According to r2SCAN+SOC, In1 Sc2 Zr1 in #123 has a N(E) within ~0.2 eV of E$_{F}$ of 0.864 states/eV per atom and an average v$_{F}$ of 3.205 10⁵ m/s.
According to MACE-MPA-0 (machine-learned potential), Ca1 Fe1 O8 S2 in #12 has a lowest optical phonon frequency at Γ (imaginary shown as negative) of 55.49 cm⁻¹.
According to HSE06, Ir2 Mn1 Ta1 in #123 (remark: doubtful: it relaxed to a cell whose proportions differ from the given one's by over 8%) has a calculated band gap of 0.0 eV.
According to PBEsol, Bi1 Na1 Sr1 Zn1 in #216 has a B$_{0}$ of 28 GPa.
At the HSE06 level, NbCd3 in Pm-3m shows a N(E) within ~0.2 eV of E$_{F}$ of 0.326 states/eV per atom and an average v$_{F}$ of 6.445 10⁵ m/s.
At the MACE-MPA-0 (machine-learned potential) level, BaPdZn2Ga in Imm2 (at 2 GPa) shows a mean atomic volume of 21 Å^3/atom.
At the HSE06+D3 level, S4 V1 Y1 in #2 (under an applied pressure of 2 GPa) shows an a of 6.419 Å, a b-axis lattice constant of 6.521 Å, a c lattice constant of 6.614 Å, a crystallographic density D$_{x}$ of 3.258 g/cm³, an average nearest-neighbor distance ⟨d$_{NN}$⟩ of 2.210 Å and a d$_{min}$(V–first shell) of 2.075 Å.
At the PBEsol level, In2 S1 Sn1 in #122 shows a B$_{0}$ of 42 GPa.
At the r2SCAN level, Co1 Cu7 in #225 (at the lattice parameters of Rh$_{7}$Co) (remark: without LO-TO splitting) shows a highest Γ-point phonon frequency of 179 cm⁻¹.
At the vdW-DF3-opt2 level, Hf1 Nb3 S8 in #12 shows a N(E) within ~0.4 eV of E$_{F}$ of 0.494 states/eV per atom.
At the MS2 level, Ti1 Zn1 Zr1 in #107 (remark: doubtful: it includes the strain energy of another functional's geometry) shows a ΔH$_{f}$ of -0.2 eV per atom.
According to HSEsol+SOC, Li1 Se2 Y1 in #141 (at the lattice parameters of LiYS$_{2}$) (remark: without LO-TO splitting) has a highest Γ-point phonon frequency of 265 cm⁻¹.
At the PBEsol level, C1 Sn2 in #119 shows a N(E) within ~0.2 eV of E$_{F}$ of 0.384 states/eV per atom.
At the SevenNet-l3i5 (machine-learned potential) level, Mg3 Ru1 Sc4 in #123 shows a ΔH$_{f}$ of -0.2 eV per atom.
According to MACE-MPA-0 (machine-learned potential), Zn2Cd2SSeTe2 in Fmm2 has a ΔH$_{f}$ of -0.6 eV per atom.
According to PBEsol, LaRhGa5 in P4/mmm has a calculated band gap of 0.0 eV.
At the PBEsol level, H3 I1 Rb4 in #221 shows a v$_{t}$ (polycrystal) of 1.601 km/s and a θ$_{D}$ from elastic constants of 159.3 K.
According to r2SCAN, FrRuCl4F2 in P-1 (remark: not the ground state) has a magnetic moment per atom of 0.4 μB/atom.
At the PBEsol level, Mo4 Rh1 in #166 shows an intrinsic resistivity at 300 K of 39 μΩ cm.
At the PBEsol level, delafossite PdCoO$_{2}$ (+1.6% (10-10) biaxial strain) shows a N(E) within ~0.2 eV of E$_{F}$ of 0.194 states/eV per atom, an average v$_{F}$ of 4.500 10⁵ m/s, a strain energy per atom of 7.298 meV per atom and an average in-plane stress (tensile positive) of 7.157 GPa.
At the LDA level, CSi3 in P3m1 shows a N(E) within ~0.4 eV of E$_{F}$ of 0.181 states/eV per atom.
According to PET-OMAD-S (machine-learned potential), Li2MgSnSe4 in I-4 has an arithmetic mean of the Voigt and Reuss shear moduli of 12.13 GPa, an isotropic Young's modulus in the Voigt–Reuss–Hill (VRH) scheme of 32.21 GPa, an elastic stiffness c11 of 40.28 GPa, an elastic stiffness c12 of 23.90 GPa, an elastic stiffness c13 of 27.68 GPa and an elastic stiffness c33 of 43.60 GPa.
At the PBEsol level, ordered In$_{0.5}$Al$_{0.5}$P in #115 (remark: without LO-TO splitting) shows a highest Γ-point phonon frequency of 422 cm⁻¹.
At the BLYP level, F6 Mn1 Rh1 in #148 (remark: not the ground state; doubtful: it includes the strain energy of another functional's geometry) shows a ΔH$_{f}$ of -2.1 eV per atom.
According to mBEEF, Ba1 Ga3 Mg1 in #119 has a N(E) within ~0.2 eV of E$_{F}$ of 0.371 states/eV per atom.
According to LDA, As2 In3 N1 in #119 has a calculated band gap of 0.0 eV.
According to PET-MAD-S 1.6 (machine-learned potential), K6OPo2 in P-3m1 (remark: without LO-TO splitting) has a highest Γ-point phonon frequency of 290 cm⁻¹.
At the PET-OMat-S (machine-learned potential) level, B2 RhAl in Pm-3m (+2% biaxial strain in the (111) plane) (remark: without LO-TO splitting) shows a highest Γ-point phonon frequency of 288 cm⁻¹.
According to r2SCAN+D3(BJ)-ATM, YLuO3 in Pnma (+1.5% biaxial strain in the (001) plane) has a calculated lowest direct band-gap energy E$_{dir}$ of 4.911 eV.
At the PBEsol level, Mo1 O4 Sn1 in #198 (-1.5% (001) biaxial strain) shows a mean atomic volume of 16 Å^3/atom.
According to MACE-MPA-0 (machine-learned potential), Ag1 Ga1 Zr4 in #97 (-0.8% [100] uniaxial strain) has a lowest optical phonon frequency at Γ (imaginary shown as negative) of 52.93 cm⁻¹.
According to HSE12s, Pt2 Rh1 Zn1 in #123 has a calculated band gap of 0.0 eV.